Within transition-state theory on rev-vdW-DF2//r²SCAN+rVV10, the reaction O-H* + MoCp2H2 → O-MoH2(C5H5)* + CpH (MoCp2H2 = bis(cyclopentadienyl)dihydridomolybdenum) on a-HfO₂ slab with 6.7 surface OH per nm² (1.19 nm² cell, gas at 10 Pa) (remark: this method missed its lab check on sticking probabilities; one patch of a glass that a learned potential made) is found to have a log10 of the rate constant of the reaction from the adsorbed state in s⁻¹ (250 °C) of -6.0.
The reaction SiMe2(C2H4CF3)(NMe2) → C7H15F3NSi* + H* (by C-H scission, on the surface's metal atoms; SiMe2(C2H4CF3)(NMe2) = (dimethylamino)dimethyl(3,3,3-trifluoropropyl)silane) on bare TiN(100) slab (1.16 nm² cell) was studied in r²SCAN+rVV10, where its Bader charge of the reacting Ti atom at the transition state equals 1.84 e, its Bader charge of the reacting C atom at the transition state equals -1.10 e and its Bader charge of the reacting H atom at the transition state equals -0.20 e.
Within transition-state theory on rev-vdW-DF2//r²SCAN+rVV10, the reaction AlMe3 → AlMe2* + Me* (AlMe3 = trimethylaluminium) at a full inhibitor layer of aniline (bound by aniline → C6H6N* + ½ H2; 2.7 per nm²), less one molecule per cell, on clean W(110) (1.48 nm² cell, gas at 10 Pa) (remark: not checked against measurements; with estimated vibrations) is found to have a Arrhenius activation energy of the reaction from the adsorbed state (250 °C) of 0.13 eV, a log10 of the rate constant of the reaction from the adsorbed state in s⁻¹ (250 °C) of 11.8, a log10 of the reverse rate constant in s⁻¹ (250 °C) of 9.7 and a log10 of the forward rate per site in s⁻¹, ignoring the reverse reaction (250 °C) of 4.4.
Within rev-vdW-DF2//r²SCAN+rVV10, tricarbonyl(trimethylenemethane)ruthenium adsorbed on a full inhibitor layer of (dimethylamino)trimethylsilane (bound by SiMe3(NMe2) → SiC5H14N* + ½ H2; 1.9 per nm²), less one molecule per cell, on bare Cu(110) (1.08 nm² cell) (remark: not checked against measurements) is found to have a molecular adsorption energy (negative if bound) of -1.43 eV.
The reaction [C6H17N2Si]* + HfCp2Me2 → Me* + [C6H17N2Si]Hf(C5H5)2Me* (HfCp2Me2 = bis(cyclopentadienyl)dimethylhafnium) at a full inhibitor layer of bis(dimethylamino)dimethylsilane (bound by SiMe2(NMe2)2 → SiC6H17N2* + ½ H2; 1.9 per nm²) on clean Ru(0001) (1.57 nm² cell) was studied in r²SCAN+rVV10 (remark: an unconfirmed saddle), where its reacting Hf-N distance at the transition state equals 2.55 Å, its reacting Hf-C distance at the transition state equals 3.05 Å and its reacting C-Ru distance at the transition state equals 2.50 Å.
The reaction Si-H* + Mo(PhEt)2 → Si-Mo(PhEt)(PhEt·H)* (Mo(PhEt)2 = bis(ethylbenzene)molybdenum) on alpha-cristobalite SiO₂(101) with 4.9 surface Si-H sites/nm² (1.63 nm² cell) was studied in HSE06-D3(BJ)//r²SCAN+rVV10 (remark: not checked against measurements; the path runs on past a lower product), where its reaction energy (from the separated reactants to the adsorbed products) equals 0.64 eV.